DFT results

Q: What does LAK on r²SCAN geometries give for an In atom (bonded to 5 O at 2.09 to 2.21 Å) in non-crystalline In-Ga oxide of metal composition In:Ga = 1:1 (defect-free, quenched sample 5) (remark: such values missed their lab check, which had only other elements; a learned potential made the glass)?
A: The quadrupole coupling C_Q of ¹¹⁵In is 83 MHz.